DFT results

- Au2Sn2Sr (010) in P2_1/m, no. 11, 6.9 Å thin film: DFT-HSE06 calculated band gap 0.00 eV